Task: estimate the DD-RSH-CAM result for an Ir_Al center in Al7GaN8 [Cm] (ordered-alloy cell, site 4b, N coordination number 4, mean interatomic distance to these N atoms 1.89 Å).
Answer: Ir–N nearest-neighbour bond length for charge -1 2.13 Å, displacement of Ir from the lattice site in charge state -1 0.09 Å, Ir–N nearest-neighbour bond length for charge -2 2.00 Å, displacement of Ir from the lattice site in charge state -2 0.41 Å, Ir–N nearest-neighbour bond length for charge -3 2.08 Å and displacement of Ir from the lattice site in charge state -3 0.57 Å